Q: What does r²SCAN+U give for Na2CuFeF6 (Fm-3m)?
A: The volume is 13.1 Å³ per atom.

Task: estimate the r²SCAN+rVV10 result for SrBe2N2 (I4/mcm).
Answer: E_form -1.27 eV/atom

Task: estimate the r²SCAN+U result for TlMoF6 (C2/m).
Answer: volume 16.6 Å³ per atom

Q: What does DFT (PBE) give for Gd4ZnAl (I422)?
A: The largest site-resolved magnetic moment is 7.40 μ_B, the net magnetization is 2.28 T, the absolute DOS spin polarization at EF is 14 % and the energy change from FM to the most stable non-FM ordering is 42 meV per magnetic atom.

Task: estimate the r²SCAN+D4 result for AuTeCl7 (P-1).
Answer: ρ 3.69 g cm⁻³ and decomposition energy ΔEd (compound minus competing phases) 8 meV atom⁻¹

Task: estimate the DD-RSH-CAM with spin-orbit coupling result for c-Na3PSe4.
Answer: calculated energy gap 2.75 eV

Q: What does r2SCAN meta-GGA give for Ga2HfO4 (P2/m)?
A: The E_form is -2.59 eV/atom.

Q: What does r2SCAN meta-GGA give for CsAgH2 (C2/c)?
A: The ρ is 4.51 g cm⁻³, the decomposition energy ΔEd (compound minus competing phases) is 4 meV atom⁻¹ and the cohesive energy (E_coh) is 2.18 eV/atom.

Q: What does r2SCAN meta-GGA give for Ca2Co4GaP3 (Amm2)?
A: The largest site-resolved magnetic moment is 0.56 μ_B, the net magnetization is 0.00 T, the absolute DOS spin polarization at EF is 0.0 % and the energy change from FM to the most stable non-FM ordering is -1 meV per magnetic atom.

Q: What does r2SCAN meta-GGA give for CuNiMn6O12 (P1)?
A: The E_form is -1.84 eV/atom.

Q: What does r²SCAN+U give for MnFe2TiO6 (R3)?
A: The ρ is 4.92 g cm⁻³ and the decomposition energy ΔEd (compound minus competing phases) is 25 meV atom⁻¹.

Q: What does r2SCAN meta-GGA give for Sr2InBSe5 (Pmc21)?
A: The volume is 27.9 Å³ per atom.